Computed values

At the r²SCAN level, orthorhombic Mg₂CuZn₂ [Cmc2₁] shows an unscreened plasma energy of the conduction electrons of 5.82 eV, a lowest unscreened intraband plasma energy over electric-field directions of 3.90 eV, a ħω of the lowest plasmon of 12.14 eV, a Q_LSP (−ε′/ε″) at 633 nm of 1.2, a total solar absorptance of an opaque surface of 22 % and a daylight transmission at 10 nm thickness of 17 %.

According to r²SCAN, CaNi6As4 [P-6m2] has an unscreened plasma energy of the conduction electrons of 3.54 eV, a lowest unscreened intraband plasma energy over electric-field directions of 3.30 eV, a ħω of the lowest plasmon of 18.56 eV, a total solar absorptance of an opaque surface of 45 %, a daylight transmission at 10 nm thickness of 33 % and a spectral width of the hyperbolic regime of 0.00 eV.

According to r²SCAN, rhombohedral BaAu₉Bi₂ [R-3m] has an unscreened plasma energy of the conduction electrons of 3.39 eV, a lowest unscreened intraband plasma energy over electric-field directions of 3.14 eV, a ħω of the lowest plasmon of 10.72 eV, a total solar absorptance of an opaque surface of 42 %, a daylight transmission at 10 nm thickness of 21 % and a spectral width of the hyperbolic regime of 0.00 eV.

According to r²SCAN, orthorhombic ordered SrGe₀.₂₅Si₀.₇₅ [Pmm2] has an unscreened plasma energy of the conduction electrons of 2.23 eV, a lowest unscreened intraband plasma energy over electric-field directions of 1.36 eV, a ħω of the lowest plasmon of 12.10 eV, a total solar absorptance of an opaque surface of 63 %, a daylight transmission at 10 nm thickness of 33 % and a spectral width of the hyperbolic regime of 0.00 eV.

According to r²SCAN, orthorhombic ZrPtAl [Pnma] has an unscreened plasma energy of the conduction electrons of 3.56 eV, a lowest unscreened intraband plasma energy over electric-field directions of 2.75 eV, a ħω of the lowest plasmon of 16.54 eV, a Q_LSP (−ε′/ε″) at 633 nm of 0.02, a total solar absorptance of an opaque surface of 43 % and a daylight transmission at 10 nm thickness of 29 %.

According to r²SCAN, cubic ZrRhPdCu [F-43m] has an unscreened plasma energy of the conduction electrons of 4.20 eV, a ħω of the lowest plasmon of 12.93 eV, a total solar absorptance of an opaque surface of 42 %, a daylight transmission at 10 nm thickness of 24 % and an avg. Im ε_inter for λ from 800 to 2500 nm of 35.

At the r2SCAN+rVV10 level, monoclinic Ca₅Au₂Sb₅ [C2/m] shows an unscreened plasma energy of the conduction electrons of 2.45 eV, a lowest unscreened intraband plasma energy over electric-field directions of 1.63 eV, a ħω of the lowest plasmon of 13.05 eV, a total solar absorptance of an opaque surface of 55 %, a daylight transmission at 10 nm thickness of 28 % and a spectral width of the hyperbolic regime of 0.14 eV.

According to r²SCAN, La3Si5 [P-62c] has an unscreened plasma energy of the conduction electrons of 2.30 eV, a lowest unscreened intraband plasma energy over electric-field directions of 1.13 eV, a ħω of the lowest plasmon of 13.90 eV, a total solar absorptance of an opaque surface of 47 %, a daylight transmission at 10 nm thickness of 23 % and a spectral width of the hyperbolic regime of 0.00 eV.

According to r²SCAN, tetragonal YFeGe [I4/mmm] has an unscreened plasma energy of the conduction electrons of 2.90 eV, a lowest unscreened intraband plasma energy over electric-field directions of 2.49 eV, a ħω of the lowest plasmon of 15.94 eV, a total solar absorptance of an opaque surface of 51 %, a daylight transmission at 10 nm thickness of 33 % and a spectral width of the hyperbolic regime of 0.00 eV.

According to r²SCAN, orthorhombic Nb₂RhAu₂ [Immm] has an unscreened plasma energy of the conduction electrons of 4.81 eV, a lowest unscreened intraband plasma energy over electric-field directions of 3.26 eV, a ħω of the lowest plasmon of 12.26 eV, a Q_LSP (−ε′/ε″) at 633 nm of 0.05, a total solar absorptance of an opaque surface of 39 % and a daylight transmission at 10 nm thickness of 19 %.

At the r²SCAN level, orthorhombic Sr₂PdAgAl₄ [Amm2] shows an unscreened plasma energy of the conduction electrons of 4.40 eV, a lowest unscreened intraband plasma energy over electric-field directions of 3.72 eV, a ħω of the lowest plasmon of 12.24 eV, a Q_LSP (−ε′/ε″) at 633 nm of 0.24, a total solar absorptance of an opaque surface of 41 % and a daylight transmission at 10 nm thickness of 38 %.

At the r²SCAN level, TiMoZn2 [P4/mmm] shows an unscreened plasma energy of the conduction electrons of 4.31 eV, a lowest unscreened intraband plasma energy over electric-field directions of 3.09 eV, a ħω of the lowest plasmon of 16.20 eV, a total solar absorptance of an opaque surface of 41 %, a daylight transmission at 10 nm thickness of 17 % and a spectral width of the hyperbolic regime of 0.00 eV.